Computed values

MACE-MPA-0 (machine-learned potential) run on PbMgSn₂Te₄ [Cmmm] (remark: without LO-TO splitting) finished: ω_max(Γ) = 163 1/cm
DFT-PBEsol run on TiMoAuAl₅ [Pmm2] (remark: without LO-TO splitting) finished: ω_max(Γ) = 374 1/cm
SevenNet-0 (machine-learned potential) run on Ti₃Ru₂In₃ [P6̄2m] (remark: without LO-TO splitting) finished: ω_max(Γ) = 216 1/cm
DFT-PBEsol run on MoPd5 [Cmmm] (remark: without LO-TO splitting) finished: ω_max(Γ) = 225 1/cm
r2SCAN+D3(BJ) run on C₈H₁₂ [C2/c], at 2 gigapascals (remark: without LO-TO splitting) finished: ω_max(Γ) = 3243 1/cm
PET-OMat-S (machine-learned potential) run on Mg3Pt3Al2 [Immm] (remark: without LO-TO splitting) finished: ω_max(Γ) = 352 1/cm
PET-OMat-S (machine-learned potential) run on NaPb₂Fe₂N₃ [C2/c] (remark: without LO-TO splitting) finished: ω_max(Γ) = 858 1/cm
DFT-PBEsol run on Ba₂GaNbO₆ [P4/mmm], [100] axis strained uniaxially by -2.4% (remark: without LO-TO splitting) finished: ω_max(Γ) = 676 1/cm